DFT results

a-HfO2 (6.7 OH/nm²), reaction O-H* + HfCl4 → O-HfCl3* + HCl at a full inhibitor layer of trimethoxy(propyl)silane (bound by Si(nPr)(OMe)3 + H* → SiC5H13O2* + CH4O; 2.5 per nm²), slab cell with a surface area of 1.19 nm² by ωB97M-V//r2SCAN+rVV10 (remark: not checked against measurements; one patch of a glass that a learned potential made) -> reaction energy between isolated reactants and isolated products -0.16 eV
the reaction Ir(CH3C(O)CHC(CH2)O)(acac)* → Ir(acac)* + CH3C(O)CHC(CH2)O* on Al/Ir-terminated IrAl(110), acac: acetylacetonate by RPBE//rev-vdW-DF2 (remark: this method puts whole depositions too far uphill) -> surface reaction energy ΔE, each adsorbate in its own cell 0.27 eV
Langmuir–Hinshelwood step cyclo[C(C(C)(CH2))CCC(CH3)(O)CHCH](a) + O(a) → cyclo[C(C(C)(CH))CCC(CH3)(O)CHCH](a) + OH(a) over Ru(10-11) by r2SCAN+rVV10//rev-vdW-DF2 (remark: not checked against measurements) -> surface reaction energy ΔE, each adsorbate in its own cell 0.59 eV
cyclo[C(CHCH3)CHCHCHCH]* -> cyclo[C(CHCH2)CHCHCHCH]* + H* on Al-terminated RuAl(100) by optB88-vdW//rev-vdW-DF2 (remark: not checked against measurements) -> surface reaction energy ΔE, each adsorbate in its own cell 0.41 eV
CNH2* → NH2* + C* on Al-terminated γ-TiAl(110) by r2SCAN+rVV10//rev-vdW-DF2 (remark: not checked against measurements; the slab's lower magnetic state isn't used) -> surface reaction energy ΔE, each adsorbate in its own cell -0.80 eV
dissociation of adsorbed CO2 into adsorbed CO and an adsorbed O atom on Si-terminated PtSi(011) (axes b < a < c) by optB88-vdW//rev-vdW-DF2 (remark: not checked against measurements; the surface itself rearranges) -> surface reaction energy ΔE, each adsorbate in its own cell 0.11 eV
elementary step Rh(CH2CHCH)(CO)2* + * → Rh(CO)2* + CH2CHCH* on Rh(211) by r2SCAN+rVV10//rev-vdW-DF2 (remark: this method puts whole depositions too far uphill; the slab's lower magnetic state isn't used) -> surface reaction energy ΔE, each adsorbate in its own cell -0.12 eV
elementary step CHCCHCHCCHO* + * → CHCCHCHC* + HCO* on W(110) by rev-vdW-DF2 (remark: not checked against measurements) -> surface reaction energy ΔE, each adsorbate in its own cell -0.42 eV